At the r2SCAN+rVV10 level, the oxygen monovacancy in the near-interface region of nitrogen-incorporated SiO<sub>2</sub> on the 4H-SiC polar faces (0.4 Å into the amorphous SiO2 from interface 1, the Si face, (0001), of 4H-SiC against nitrided SiO2, total charge 0, reaction: Si-Si + NH3 → Si-NH2 + H-Si) (remark: one path at one site in one model; an end point may not be fully relaxed; may include a change elsewhere in the stack; not checked against measurements) shows an E<sub>TS</sub> − E(site⁰) − E(NH<sub>3</sub>, gas) of 0.42 eV and a ΔE<sub>FS</sub> vs. neutral site + NH<sub>3</sub>(g) of -0.92 eV.